DFT results

- Sr₂CuSi [R3m, no. 160]: PBEsol density of states within about 0.2 eV of the Fermi energy 0.812 states/eV per atom, arithmetic mean of the Voigt and Reuss shear moduli 12.15 GPa, Young's modulus (Voigt–Reuss–Hill average) 31.28 GPa, elastic modulus C11 64.38 GPa, elastic modulus C12 10.37 GPa, elastic modulus C13 8.92 GPa
- Zr₃VC₄ [Cmmm, no. 65]: r²SCAN+SOC density of states within about 0.2 eV of the Fermi energy 0.330 states/eV per atom
- Mg₆Ga₂N [Fm3̄m, no. 225]: HSE12s density of states within about 0.2 eV of the Fermi energy 0.360 states/eV per atom
- TaNbWMo [P4mm, no. 99]: OFR2 density of states within about 0.2 eV of the Fermi energy 0.628 states/eV per atom, mean Fermi speed 6.960 10⁵ m/s
- MgCuGa [I4mm, no. 107]: LDA density of states within about 0.2 eV of the Fermi energy 0.291 states/eV per atom, mean Fermi speed 10.39 10⁵ m/s
- NbAuAg [Cmme, no. 67]: rMS-RPBEl density of states within about 0.2 eV of the Fermi energy 0.384 states/eV per atom
- L12 Pt3Ag [Pm-3m], -0.8% uniaxial strain along [001]: PBEsol (remark: doubtful) density of states within about 0.2 eV of the Fermi energy 0.912 states/eV per atom
- AgCu₂Zn₄ [I4/mmm, no. 139], on the lattice of MgCu2Zn4: LDA density of states within about 0.2 eV of the Fermi energy 0.230 states/eV per atom
- TiCuAl₅ [P4/mmm, no. 123]: r2SCAN density of states within about 0.2 eV of the Fermi energy 0.553 states/eV per atom
- RhPtAl₂ [Fm3̄m, no. 225]: r²SCAN+SOC density of states within about 0.2 eV of the Fermi energy 0.623 states/eV per atom, mean Fermi speed 4.829 10⁵ m/s, total energy with respect to the I4/mmm structure 30.28 meV/atom
- Pt₄NbV₃ [I4/mmm, no. 139], on the lattice of Co4NbV3: optPBE-vdW density of states within about 0.2 eV of the Fermi energy 0.684 states/eV per atom
- W₂GaC [P6₃/mmc, no. 194]: MS-PBEl density of states within about 0.2 eV of the Fermi energy 0.523 states/eV per atom
- Ti2TaZrN4 [I4/mmm]: HSE06 density of states within about 0.2 eV of the Fermi energy 0.352 states/eV per atom
- RuIr5 [Cmmm]: HSE06 density of states within about 0.2 eV of the Fermi energy 0.637 states/eV per atom
- TiNbMn₄ [F4̄3m, no. 216]: LDA density of states within about 0.2 eV of the Fermi energy 1.666 states/eV per atom, largest on-site spin moment 0.000 μB
- SnGe₄C [P3m1, no. 156]: mTASK density of states within about 0.2 eV of the Fermi energy 0.120 states/eV per atom